| Compound | System | Method | Remark | Result |
|---|---|---|---|---|
| amorphous InGaZnO4 of low density (5.53 g/cm³) | O atom (bonded to 2 In and 1 Zn at 1.86 to 2.10 Å), defect-free, quenched sample 5 | LAK on r2SCAN geometries | such values missed their lab check; a learned potential made the glass | C_Q (e²qQ/h) of ¹⁷O 4.19 MHz |
| amorphous In-Ga-O with In:Ga = 3:1 | O atom (bonded to 2 In and 2 Ga; 3.06 Å from the defect) at an O vacancy (charge 0; the missing O was bonded to 2 In and 1 Ga; nearest metals Ga at 1.6 Å, In at 2.2 Å, In at 2.6 Å, Ga at 3.0 Å and In at 3.6 Å) | HSE06 on r2SCAN geometries | such values missed their lab check; a learned potential made the glass | C_Q (e²qQ/h) of ¹⁷O -2.67 MHz |
| amorphous Ga2O3 | O atom (bonded to 3 Ga; 3.30 Å from the defect) at an O vacancy (charge 0; the missing O was bonded to 3 Ga; nearest metals Ga at 1.2 Å, Ga at 1.9 Å, Ga at 2.5 Å, Ga at 3.3 Å and Ga at 3.4 Å) | r²SCAN | such values missed their lab check; a learned potential made the glass; includes a lasting rearrangement of the glass | C_Q (e²qQ/h) of ¹⁷O 5.48 MHz; electric-field-gradient (EFG) asymmetry η 0.71 |
| a-In–Ga–Zn–O with cation ratio In:Ga:Zn = 3:1:2 | O atom (bonded to 2 In and 1 Zn; to 3 In and 1 Zn without the defect; 2.61 Å from the defect) at an O vacancy holding two H (charge 0; as two H on metals; the missing O was bonded to 2 In and 1 Ga; nearest metals Ga at 1.8 Å, In at 2.1 Å, In at 2.4 Å, Ga at 3.4 Å and Zn at 3.5 Å) | r²SCAN | such values missed their lab check; a learned potential made the glass | C_Q (e²qQ/h) of ¹⁷O 4.84 MHz; electric-field-gradient (EFG) asymmetry η 0.21 |